[DFT-r2SCAN] MoAs2 [C2/m], (100) surface, 15.8 Å film: work function = 4.58 eV
[DFT-PBE] V2FePd [P4/mmm], (110) surface, 3.8 Å film (remark: doubtful): work function = 4.50 eV
[DFT-PBE] Ni2Si [Pnma], (010) surface, 7.4 Å film: work function = 4.79 eV [experimental value: Ni2Si (Pnma): work function = 4.79 eV (polycrystal)]
[DFT-PBEsol] CuTe, two-dimensional crystal: work function = 4.40 eV
[DFT-r2SCAN] MoGeC2(11-20) surface [P3m1, trigonal], t_film = 8.0 Å: work function = 4.53 eV
[DFT-PBE] Co, thin (111)-oriented layer, ~8 Å thick: work function = 4.97 eV
[optB88-vdW] CoAg [P-6m2], (11-20) surface, 9.2 Å film: work function = 4.27 eV
[DFT (LDA)] rock salt ScN(001) surface [Fm-3m, cubic], t_film = 6.8 Å: work function = 3.76 eV
[DFT-PBE] W2Nb2S4Te3Se, two-dimensional crystal: work function = 5.64 eV
[DFT-PBE] BiSb3Te6, As at the Te position (As_Te) (site 1 of 6) in a sheet, 1 of 12 replaced: work function = 5.00 eV
[PW91] HfSi [P63/mmc], (10-10) surface, 9.6 Å film: work function = 4.30 eV
[DFT-PBE] NbWS4, sheet: work function = 5.86 eV